DFT results

MoS2, doped with 10^19.8 cm⁻³ Nb, grown at 1100 °C with anion share 1 by VASP (PBEsol with hybrid band edges) (remark: in holes, at the solubility limit) -> log10 of the doping limit in cm⁻³ 19.96
WS2 with 20% MoS2, doped with 10^17.5 cm⁻³ Ta, grown at 1025 °C with anion share 0.7 by VASP (PBEsol) (remark: in holes, at the solubility limit) -> log10 of the doping limit in cm⁻³ 20.95
ZnTe doped to 10^18.1 cm⁻³ with arsenic, grown at 1000 °C in 10^−1 bar of hydrogen with the anion chemical potential a fraction 0.5 of the way from the anion-poor to the anion-rich limit, and subsequently annealed at 500 °C by VASP (PBEsol with hybrid band edges) (remark: in holes, at the solubility limit) -> log10 of the doping limit in cm⁻³ 19.23
WSe2, doped with 10^19.3 cm⁻³ Ta, grown at 650 °C with anion share 0.6 by our DFT code (r2SCAN) (remark: in holes, at the solubility limit) -> log10 of the doping limit in cm⁻³ 20.64
WS2:Nb ([Nb] = 10^20.7 cm⁻³, growth temperature 900 °C, anion share 0.9) by VASP (PBEsol with hybrid band edges) (remark: in holes, at the solubility limit) -> log10 of the doping limit in cm⁻³ 20.09
Si_(1−x)Ge_x (x = 8%) co-doped with 10^20.16 cm⁻³ Ga and 10^20.1 cm⁻³ Sn and grown at 900 °C by VASP (PBEsol with hybrid band edges) (remark: in holes, at the solubility limit) -> log10 of the doping limit in cm⁻³ 19.61
SnSe:Na (40% SnS, [Na] = 10^20.3 cm⁻³, growth temperature 600 °C, anion share 0.9) by HSE (33% exact exchange) defect energies in mass action (remark: in holes, at the solubility limit) -> log10 of the doping limit in cm⁻³ 19.96
CdTe with 50% ZnTe, doped with 10^17.25 cm⁻³ Na, grown at 620 °C with anion share 1 by our DFT code (r2SCAN) (remark: in holes, at the solubility limit) -> log10 of the doping limit in cm⁻³ 18.60
InAs with 47% GaAs, doped with 10^18.5 cm⁻³ Zn, grown at 850 °C with anion share 0.6 and 10^−1 bar of hydrogen, annealed at 400 °C by HSE (33% exact exchange) defect and phase energies with PBEsol corrections in mass action (remark: in holes, at the solubility limit) -> log10 of the doping limit in cm⁻³ 19.90
InAs:Be ([Be] = 10^18.85 cm⁻³, growth temperature 900 °C, anion share 0.5) by VASP (PBEsol) (remark: in holes, at the solubility limit) -> log10 of the doping limit in cm⁻³ 20.28
GaAs, doped with 10^18.8 cm⁻³ Zn, grown at 475 °C with anion share 0.33 and 10^−1 bar of hydrogen, annealed at 475 °C by VASP (PBEsol with hybrid band edges) (remark: in holes, at the solubility limit) -> log10 of the doping limit in cm⁻³ 18.70
gallium-doped silicon with a dopant concentration of 10^20.4 cm⁻³, grown at 650 °C under a hydrogen partial pressure of 10^0 bar by our DFT code (r2SCAN) (remark: in holes, at the solubility limit) -> log10 of the doping limit in cm⁻³ 19.54
ZnTe doped to 10^17.05 cm⁻³ with phosphorus, grown at 900 °C in 10^0 bar of hydrogen with the anion chemical potential a fraction 0.4 of the way from the anion-poor to the anion-rich limit, and subsequently annealed at 400 °C by our DFT code (r2SCAN) (remark: in holes, at the solubility limit) -> log10 of the doping limit in cm⁻³ 20.14
SnSe:Na ([Na] = 10^20.03 cm⁻³, growth temperature 500 °C, anion share 1) by VASP (PBEsol with hybrid band edges) (remark: in holes, at the solubility limit) -> log10 of the doping limit in cm⁻³ 20.05
sample of BAs grown at 900 °C (anion share 1) with 10^18 Be and 10^16 O dopant atoms per cubic centimeter by VASP (PBEsol) (remark: in holes, at the solubility limit) -> log10 of the doping limit in cm⁻³ 14.44
sample of GaAs grown at 900 °C (anion share 0.55) with 10^20.3 Be and 10^18.2 Te dopant atoms per cubic centimeter by VASP (PBEsol) (remark: in holes, at the solubility limit) -> log10 of the doping limit in cm⁻³ 20.81
4H-SiC, doped with 10^20.2 cm⁻³ Al, grown at 2100 °C with anion share 0.8 by VASP (PBEsol) (remark: in holes, at the solubility limit) -> log10 of the doping limit in cm⁻³ 20.59
SnO, doped with 10^19.6 cm⁻³ Na, grown at 700 °C with anion share 1 by our DFT code (r2SCAN) (remark: in holes, at the solubility limit) -> log10 of the doping limit in cm⁻³ 20.15
MoS2:P ([P] = 10^17.85 cm⁻³, growth temperature 635 °C, anion share 0.65) by VASP (PBEsol with hybrid band edges) (remark: in holes, at the solubility limit) -> log10 of the doping limit in cm⁻³ 15.82
4H-SiC, doped with 10^20.26 cm⁻³ Al, grown at 2100 °C with anion share 0.5 and 10^−1 bar of hydrogen, annealed at 1200 °C by VASP (PBEsol) (remark: hydrogen from H2 or its compound with the anion, whichever gives it the lower chemical potential; in holes, at the solubility limit) -> log10 of the doping limit in cm⁻³ 20.54
diamond (C) crystal grown at a temperature of 1700 °C with 10^18.5 boron atoms per cubic centimeter by VASP (PBEsol with hybrid band edges) (remark: in holes, at the solubility limit) -> log10 of the doping limit in cm⁻³ 17.76
GaSb, doped with 10^19.38 cm⁻³ Zn, grown at 600 °C with anion share 0.6 and 10^−1 bar of hydrogen, annealed at 400 °C by HSE (33% exact exchange) defect energies in mass action (remark: in holes, at the solubility limit) -> log10 of the doping limit in cm⁻³ 20.46
GaSb doped to 10^19.7 cm⁻³ with germanium, grown at 550 °C in 10^−2.5 bar of hydrogen with the anion chemical potential a fraction 0.22 of the way from the anion-poor to the anion-rich limit, and subsequently annealed at 375 °C by HSE (33% exact exchange) defect energies in mass action (remark: in holes, at the solubility limit) -> log10 of the doping limit in cm⁻³ 19.91
SnS:Na ([Na] = 10^19.63 cm⁻³, growth temperature 700 °C, anion share 1) by our DFT code (r2SCAN) (remark: in holes, at the solubility limit) -> log10 of the doping limit in cm⁻³ 20.74
beryllium-doped CuGaS2 with a dopant concentration of 10^19.3 cm⁻³, grown at 925 °C with anion and copper shares of 1 and 1 respectively by HSE (33% exact exchange) defect energies with mass action (remark: in holes, at the solubility limit) -> log10 of the doping limit in cm⁻³ 19.88
SnS with 50% SnSe, doped with 10^17 cm⁻³ Na and 10^16.3 cm⁻³ Cl, grown at 450 °C with anion share 1 by VASP (PBEsol with hybrid band edges) (remark: in holes, at the solubility limit) -> log10 of the doping limit in cm⁻³ 19.83
magnesium-doped GaAs containing 10 mol% GaP, with a dopant concentration of 10^18.1 cm⁻³, after growth in 10^−2 bar of hydrogen at 1000 °C and anion share 0 followed by annealing at 500 °C by VASP (PBEsol) (remark: in holes, at the solubility limit) -> log10 of the doping limit in cm⁻³ 19.33
MoTe2:Sb ([Sb] = 10^20.1 cm⁻³, growth temperature 800 °C, anion share 0) by HSE06 defect energies with mass action (remark: in holes, at the solubility limit) -> log10 of the doping limit in cm⁻³ 18.44
MoTe2 doped to 10^20.35 cm⁻³ with niobium, grown at 800 °C in 10^−4 bar of hydrogen with the anion chemical potential a fraction 0.6 of the way from the anion-poor to the anion-rich limit, and subsequently annealed at 675 °C by VASP (PBEsol with hybrid band edges) (remark: in holes, at the solubility limit) -> log10 of the doping limit in cm⁻³ 20.88
4H-SiC co-doped with Al (10^20.1 cm⁻³) and Sn (10^19.6 cm⁻³) and grown at 2200 °C with an anion share of 1 by our DFT code (r2SCAN) (remark: in holes, at the solubility limit) -> log10 of the doping limit in cm⁻³ 20.65
GaSb:Si ([Si] = 10^20.38 cm⁻³, growth temperature 700 °C, anion share 0) by HSE (33% exact exchange) defect energies in mass action (remark: in holes, at the solubility limit) -> log10 of the doping limit in cm⁻³ 19.87
SiGe grown at 900 °C with 39% Ge and Ga doping of 10^19.33 cm⁻³ by VASP (PBEsol) (remark: in holes, at the solubility limit) -> log10 of the doping limit in cm⁻³ 20.56